Compound, Case, Method, Result
marcasite FeS2, +1.6% uniaxial deformation along [001], PBE, electron effective mass 1.49 electron masses
beta-InSe, under biaxial strain of +1% in the (0001) plane, MACE-MPA-0+D3(BJ) (machine-learned potential), "energy relative to the unstrained cell 1.589 meV/atom; mean in-plane stress, positive in tension 0.818 GPa"